Computed values

We ran GGA-PBEsol on AlHI (space group Immm, No. 71) and found that its calculated density is 3.634 g/cm^3, its mean nearest-neighbour distance is 2.174 Å, its cell length a is 4.499 Å, its lattice parameter b is 4.541 Å, its cell length c is 13.86 Å and its average Al-site bond length (9 nearest neighbors) is 3.049 Å.
We ran rMS-RPBEl on HfP2 (hafnium phosphide) (space group P6/mmm, No. 191) and found that its DOS within ~0.2 eV of EF is 0.630 states/eV per atom and its average vF is 7.538 10⁵ m/s.
We ran PET-OMAD-S+D3(BJ) (machine-learned potential) on Mg2Hg3Zn3Te8 (magnesium mercury zinc telluride) (space group P3m1, No. 156) and found that its E_form is -0.30 eV/atom.
We ran HSE on Mg2GaSi (magnesium gallium silicide) (space group Amm2, No. 38) (uniaxial strain ε = -1.5% along [100]) and found that its min. optical phonon freq. at Γ (imag. as negative) is 128.1 1/cm.
We ran GGA-PBEsol on Mg2HgZn2Te5 (space group R3m) (at 0.5 GPa) and found that its min. optical phonon freq. at Γ (imag. as negative) is 16.04 1/cm.
We ran r²SCANh on CaZn3O4 (calcium zinc oxide) (space group P-43m, No. 215) and found that its calculated Eg^dir is 2.796 eV.
When InGaP2 (indium gallium phosphide) (space group Cmmm, No. 65) is calculated with r²SCAN+D3(BJ), the total (electronic + ionic) dielectric constant is 11.2.
When Al3As5BGa (space group R3m, No. 160) (-2.25% biaxial strain parallel to (0001)) is calculated with RS-DDH, the calculated Eg^dir is 0.928 eV.